Calculated properties

We ran PBEsol ΔSCF on r2SCAN+rVV10 geometries on a surface Cu atom (bonded to 9 Cu, and to Ru of the adsorbate; level with the adsorbate-free surface's top heavy atom) beside the adsorbed product of the step RuO4 → RuO3* + O* on bare Cu(111) (coverage 1.14 per nm²) (remark: its lab check passed, but had no case like this; the product may have lower forms) and found that its core-level Cu 2p3/2 binding energy (from the Fermi level, calibrated to one measured line) is 932.73 eV and its core-level Cu 2p3/2 binding-energy shift (relative to the substrate's own line) is -0.08 eV.